{"compound": "intermetallic MoPt2", "space_group": "Immm, No. 71", "system": "+1% (010) biaxial strain", "method": "DFT-HSE06", "theoretical bandgap energy [eV]": 0.00}
{"compound": "LiMoPO", "space_group": "Pmma, No. 51", "system": "(100) in-plane biaxial strain of +2.4%, no out-of-plane cell relaxation", "method": "vdW-DF2", "theoretical bandgap energy [eV]": 0.00}
{"compound": "Ba2PtNiS6 (barium platinum nickel sulfide)", "space_group": "Fm-3m, No. 225", "system": "pressure: 2 GPa", "method": "WC", "theoretical bandgap energy [eV]": 0.00}
{"compound": "Pt3Ag7", "space_group": "C2/m", "method": "DFT-PBEsol", "theoretical bandgap energy [eV]": 0.00}
{"compound": "1T-VSe2", "space_group": "P-3m1", "system": "at 1.5 GPa", "method": "PBEsol+DMFT", "theoretical bandgap energy [eV]": 0.00}
{"compound": "intermetallic HfTiTl4Al6", "space_group": "Fmm2, No. 42", "method": "rMS-RPBEl", "theoretical bandgap energy [eV]": 0.00}
{"compound": "HfZrN2 (hafnium zirconium nitride)", "space_group": "P-6m2, No. 187", "system": "P3m1 starting geometry", "method": "DFT-PBEsol", "theoretical bandgap energy [eV]": 0.00}
{"compound": "MgSc2SiO6", "space_group": "R-3", "method": "DFT-HSE06", "theoretical bandgap energy [eV]": 6.54}